Ir adatom on Cu(110); transition-state theory on RPBE with r²SCAN+rVV10's prefactor (remark: the same calculation in r2SCAN+rVV10 missed its lab check on barriers; the adatom is metastable, as it's lower once it enters or rearranges the surface); hop frequency per pathway in the easiest direction at 25 °C 14000 s⁻¹; hop frequency per pathway in the easiest direction at 100 °C 630000 s⁻¹; hop frequency per pathway in the easiest direction at 250 °C 4.7e+07 s⁻¹; hop frequency per pathway in the easiest direction at 400 °C 5.1e+08 s⁻¹
isolated Cu adatom on a pseudomorphic Pt monolayer on Ru(0001); transition-state theory on PBEsol with r²SCAN+rVV10's prefactor (remark: not checked against measurements; the added element's arrangement is assumed); hop frequency per pathway in the easiest direction at 25 °C 9.5e+09 s⁻¹; hop frequency per pathway in the easiest direction at 100 °C 2.8e+10 s⁻¹; hop frequency per pathway in the easiest direction at 250 °C 9.9e+10 s⁻¹
lone W adatom on W(110) capped with one pseudomorphic Pd monolayer; transition-state theory on RPBE with r²SCAN+rVV10's prefactor (remark: not checked against measurements; the added element's arrangement is assumed); hop frequency per pathway in the easiest direction at 25 °C 29 s⁻¹; hop frequency per pathway in the easiest direction at 100 °C 5300 s⁻¹; hop frequency per pathway in the easiest direction at 250 °C 2e+06 s⁻¹; hop frequency per pathway in the easiest direction at 400 °C 5.5e+07 s⁻¹